IrW (space group P4/mmm), (1 1 0) surface, 7.8-Å-thick slab | WC | work function φ: 4.9 eV